Calculated properties

[r2SCAN+rVV10] MgAsS3 (C2/m), at 600 K: cutoff frequency for 50% of the phonon heat transport = 51 cm-1, cutoff frequency for 90% of the phonon heat transport = 134 cm-1
[r2SCAN+U] MgNi4O8 (R-3m), at 300 K: cutoff frequency for 50% of the phonon heat transport = 115 cm-1, cutoff frequency for 90% of the phonon heat transport = 243 cm-1
[r²SCAN] MgBa₂O₃ (C2/c), absolute temperature 300 K: cutoff frequency for 50% of the phonon heat transport = 43 cm-1, cutoff frequency for 90% of the phonon heat transport = 296 cm-1
[r2SCAN+rVV10] AlInCu₂Te₄ (I-4), absolute temperature 300 K: cutoff frequency for 50% of the phonon heat transport = 30 cm-1, cutoff frequency for 90% of the phonon heat transport = 68 cm-1